Simulation summary

crystal  case  method  remark  harmonic vibrational wavenumber ν̃ [cm-1]  harmonic wavenumber with deuterium substituted for hydrogen [cm-1]
α-cristobalite SiO$_{2}$(101) surface with 4.9 single silanol groups per nm²  band of the symmetric Si-C stretch of CH3 bonded to Si (mixed with the symmetric Si-O stretch of O bonded to two Si; one mode per cell) at the reacting site before the step O-SiMe3* + BCl3 → O-BCl2* + SiMe3Cl (earlier: SiMe3(NMe2) binds at O-H and loses NMe2 as HNMe2), in-plane cell area of 1.6 nm²  r²SCAN+rVV10  such values missed their lab check in r2SCAN+rVV10; less sure, as it couples to atoms that were held  600  545